Crystal; System; Theory; Remark; Result
bare tetragonal SrTiO3(001), TiO2-ended; ordered monolayer of the carboxylic acid C9H18O2 (R-COOH → RCOO* + H*, R = octyl, H* on a surface anion); BEEF-vdW on rev-vdW-DF2 geometries; "not checked against measurements; a small difference, which magnifies errors"; grafting energy per additional molecule between grafting densities of 3.30 and 4.95 nm⁻² (negative = favourable) -0.7 eV
clean RuAl(110) surface; ordered monolayer of the sulfonic acid C10H5F17O3S (R-SO3H → RSO3* + ½ H2, R = 1H,1H,2H,2H-perfluorodecyl); BEEF-vdW on rev-vdW-DF2 geometries; "not checked against measurements; r2SCAN+rVV10's magnetism here may be an artefact; a small difference, which magnifies errors"; "grafting energy per additional molecule between grafting densities of 2.28 and 2.66 nm⁻² (negative = favourable) -3.0 eV; grafting energy per additional molecule between grafting densities of 2.66 and 3.19 nm⁻² (negative = favourable) -2.7 eV"
bare Ni(111) substrate; ordered monolayer of the phosphonic acid C11H25O4P (R-PO(OH)2 → RPO3H* + ½ H2, R = 11-hydroxyundecyl); rev-vdW-DF2; "not checked against measurements; a small difference, which magnifies errors"; "grafting energy per additional molecule between grafting densities of 3.21 and 3.85 nm⁻² (negative = favourable) -1.9 eV; grafting energy per additional molecule between grafting densities of 3.85 and 4.81 nm⁻² (negative = favourable) -2.9 eV"
bare α-Al2O3(1-102) slab; ordered monolayer of the amine C4H11N (R-NH2 → RNH2*, R = butyl); BEEF-vdW on rev-vdW-DF2 geometries; "not checked against measurements; a small difference, which magnifies errors"; grafting energy per additional molecule between grafting densities of 2.74 and 4.11 nm⁻² (negative = favourable) -1.5 eV
adsorbate-free θ-phase TaN(0001) with Ta as the top layer; ordered monolayer of the thiol C6H6S (R-SH → RS* + ½ H2, R = phenyl); optB88-vdW on rev-vdW-DF2 geometries; "not checked against measurements; the uncoated surface has a lower, rebuilt form; a small difference, which magnifies errors; at one density or more, a ring has leant over, and binds through its carbons"; "grafting energy per additional molecule between grafting densities of 3.36 and 3.84 nm⁻² (negative = favourable) -2.5 eV; grafting energy per additional molecule between grafting densities of 3.84 and 4.48 nm⁻² (negative = favourable) -0.5 eV"
bare Pd(111) substrate; ordered monolayer of the carboxylic acid C7H6O2 (R-COOH → RCOO* + ½ H2, R = phenyl); rev-vdW-DF2; "not checked against measurements; r2SCAN+rVV10's magnetism here may be an artefact; a small difference, which magnifies errors; at one density or more, without spin, though the layer may be magnetic"; grafting energy per additional molecule between grafting densities of 4.36 and 5.09 nm⁻² (negative = favourable) -0.9 eV
clean TiN(100) surface; ordered monolayer of the alkyne C8H6 (R-C≡CH → RCC* + ½ H2, R = phenyl); BEEF-vdW on rev-vdW-DF2 geometries; "not checked against measurements; a small difference, which magnifies errors"; "grafting energy per additional molecule between grafting densities of 3.20 and 3.74 nm⁻² (negative = favourable) -0.5 eV; grafting energy per additional molecule between grafting densities of 3.74 and 4.48 nm⁻² (negative = favourable) -0.8 eV"
bare Ta(110) substrate; ordered monolayer of the phosphonic acid C12H24F3O3P (R-PO(OH)2 → RPO3H* + ½ H2, R = 12,12,12-trifluorododecyl); rev-vdW-DF2; "not checked against measurements; a small difference, which magnifies errors"; "grafting energy per additional molecule between grafting densities of 3.26 and 3.72 nm⁻² (negative = favourable) -2.1 eV; grafting energy per additional molecule between grafting densities of 3.72 and 4.35 nm⁻² (negative = favourable) -3.8 eV"
bare TiO2(110) in the rutile structure; ordered monolayer of the thiol C6H5F9S (R-SH → RS* + H*, R = 1H,1H,2H,2H-perfluorohexyl, H* on a surface anion); r2SCAN+rVV10 on rev-vdW-DF2 geometries; "not checked against measurements; sensitive to the slab's thickness; a small difference, which magnifies errors"; grafting energy per additional molecule between grafting densities of 2.09 and 2.61 nm⁻² (negative = favourable) -0.9 eV
bare Ir(111) substrate; ordered monolayer of the sulfonic acid C6H6O3S (R-SO3H → RSO3* + ½ H2, R = phenyl); BEEF-vdW on rev-vdW-DF2 geometries; "not checked against measurements; a thicker slab probably binds a little more strongly; a small difference, which magnifies errors"; "grafting energy per additional molecule between grafting densities of 3.93 and 4.49 nm⁻² (negative = favourable) 0.6 eV; grafting energy per additional molecule between grafting densities of 4.49 and 5.24 nm⁻² (negative = favourable) 0.2 eV"
bare Ag(111) substrate; ordered monolayer of the phosphonic acid C6H2F5O3P (R-PO(OH)2 → RPO3H* + ½ H2, R = pentafluorophenyl); BEEF-vdW on rev-vdW-DF2 geometries; "not checked against measurements; a small difference, which magnifies errors"; "grafting energy per additional molecule between grafting densities of 2.78 and 3.47 nm⁻² (negative = favourable) -1.1 eV; grafting energy per additional molecule between grafting densities of 3.47 and 3.97 nm⁻² (negative = favourable) -1.5 eV"
bare m-ZrO2(-111) surface; ordered monolayer of the carboxylic acid C13H23F3O2 (R-COOH → RCOO* + H*, R = 12,12,12-trifluorododecyl, H* on a surface anion); optB88-vdW on rev-vdW-DF2 geometries; "not checked against measurements; a small difference, which magnifies errors"; grafting energy per additional molecule between grafting densities of 2.25 and 4.51 nm⁻² (negative = favourable) -2.6 eV
bare W(110) substrate; ordered monolayer of the thiol C11H25NS (R-SH → RS* + ½ H2, R = 11-aminoundecyl); BEEF-vdW on rev-vdW-DF2 geometries; "not checked against measurements; a small difference, which magnifies errors"; "grafting energy per additional molecule between grafting densities of 3.54 and 4.04 nm⁻² (negative = favourable) -1.7 eV; grafting energy per additional molecule between grafting densities of 4.04 and 4.72 nm⁻² (negative = favourable) -2.8 eV"
bare GeO2(110) in the rutile structure; ordered monolayer of the sulfonic acid C6H6O3S (R-SO3H → RSO3* + H*, R = phenyl, H* on a surface anion); optB88-vdW on rev-vdW-DF2 geometries; "not checked against measurements; sensitive to the slab's thickness; a small difference, which magnifies errors; at one density or more, not every molecule is bonded to the surface; at one density or more, protons moved, so the layer isn't quite the equation's product"; grafting energy per additional molecule between grafting densities of 3.74 and 4.20 nm⁻² (negative = favourable) 0.1 eV
clean NiAl(110) surface; ordered monolayer of the phosphonic acid C6H2F5O3P (R-PO(OH)2 → RPO3H* + ½ H2, R = pentafluorophenyl); rev-vdW-DF2; "not checked against measurements; a small difference, which magnifies errors"; "grafting energy per additional molecule between grafting densities of 2.89 and 3.46 nm⁻² (negative = favourable) -2.4 eV; grafting energy per additional molecule between grafting densities of 3.46 and 4.33 nm⁻² (negative = favourable) -2.2 eV"
bare Au(111) substrate; ordered monolayer of the phosphonic acid C12H11O3P (R-PO(OH)2 → RPO3H* + ½ H2, R = biphenyl-4-yl); BEEF-vdW on rev-vdW-DF2 geometries; "not checked against measurements; without the herringbone reconstruction; a small difference, which magnifies errors"; "grafting energy per additional molecule between grafting densities of 3.43 and 3.92 nm⁻² (negative = favourable) 0.2 eV; grafting energy per additional molecule between grafting densities of 3.92 and 4.58 nm⁻² (negative = favourable) -0.5 eV"
bare Ti(0001) substrate; ordered monolayer of the thiol C18H38S (R-SH → RS* + ½ H2, R = octadecyl); r2SCAN+rVV10 on rev-vdW-DF2 geometries; "not checked against measurements; r2SCAN+rVV10's magnetism here may be an artefact; a small difference, which magnifies errors; at one density or more, without spin, though the layer may be magnetic"; "grafting energy per additional molecule between grafting densities of 3.85 and 4.49 nm⁻² (negative = favourable) -3.7 eV; grafting energy per additional molecule between grafting densities of 4.49 and 5.39 nm⁻² (negative = favourable) -4.8 eV"
bare Al(111) substrate; ordered monolayer of the thiol C7H8S (R-SH → RS* + ½ H2, R = benzyl); optB88-vdW on rev-vdW-DF2 geometries; "not checked against measurements; a thicker slab binds a little more weakly; a small difference, which magnifies errors"; "grafting energy per additional molecule between grafting densities of 3.63 and 4.15 nm⁻² (negative = favourable) -1.6 eV; grafting energy per additional molecule between grafting densities of 4.15 and 4.84 nm⁻² (negative = favourable) -1.7 eV"
bare β-Ga2O3(010); ordered monolayer of the carboxylic acid C5H10O2 (R-COOH → RCOO* + H*, R = butyl, H* on a surface anion); r2SCAN+rVV10 on rev-vdW-DF2 geometries; "not checked against measurements; the uncoated surface has a lower, rebuilt form; a small difference, which magnifies errors"; "grafting energy per additional molecule between grafting densities of 1.46 and 2.91 nm⁻² (negative = favourable) -2.6 eV; grafting energy per additional molecule between grafting densities of 2.91 and 4.37 nm⁻² (negative = favourable) -2.4 eV"
adsorbate-free wurtzite-structure ZnO(10-10); ordered monolayer of the phosphonic acid C11H25O4P (R-PO(OH)2 → RPO3H* + H*, R = 11-hydroxyundecyl, H* on a surface anion); BEEF-vdW on rev-vdW-DF2 geometries; "not checked against measurements; a small difference, which magnifies errors; at one density or more, protons moved, so the layer isn't quite the equation's product"; grafting energy per additional molecule between grafting densities of 2.39 and 2.98 nm⁻² (negative = favourable) -3.7 eV
bare hexagonal La2O3(0001); ordered monolayer of the carboxylic acid C13H26O2 (R-COOH → RCOO* + H*, R = dodecyl, H* on a surface anion); optB88-vdW on rev-vdW-DF2 geometries; "not checked against measurements; a small difference, which magnifies errors; at one density or more, includes a rearrangement of the surface"; "grafting energy per additional molecule between grafting densities of 2.99 and 3.74 nm⁻² (negative = favourable) -3.9 eV; grafting energy per additional molecule between grafting densities of 3.74 and 4.99 nm⁻² (negative = favourable) -1.8 eV"
bare SnO2(110) in the rutile structure; ordered monolayer of the thiol C7H8S (R-SH → RS* + H*, R = benzyl, H* on a surface anion); r2SCAN+rVV10 on rev-vdW-DF2 geometries; "not checked against measurements; sensitive to the slab's thickness; a small difference, which magnifies errors"; "grafting energy per additional molecule between grafting densities of 2.33 and 3.11 nm⁻² (negative = favourable) -2.0 eV; grafting energy per additional molecule between grafting densities of 3.11 and 4.66 nm⁻² (negative = favourable) -0.7 eV"
bare Pt(111) substrate; ordered monolayer of the carboxylic acid C12H25NO2 (R-COOH → RCOO* + ½ H2, R = 11-aminoundecyl); optB88-vdW on rev-vdW-DF2 geometries; "not checked against measurements; a small difference, which magnifies errors"; "grafting energy per additional molecule between grafting densities of 3.75 and 4.28 nm⁻² (negative = favourable) -1.5 eV; grafting energy per additional molecule between grafting densities of 4.28 and 5.00 nm⁻² (negative = favourable) -1.7 eV"
bare Rh(111) substrate; ordered monolayer of the carboxylic acid C9H18O2 (R-COOH → RCOO* + ½ H2, R = octyl); optB88-vdW on rev-vdW-DF2 geometries; "not checked against measurements; a small difference, which magnifies errors"; "grafting energy per additional molecule between grafting densities of 4.02 and 4.60 nm⁻² (negative = favourable) -1.8 eV; grafting energy per additional molecule between grafting densities of 4.60 and 5.36 nm⁻² (negative = favourable) -1.7 eV"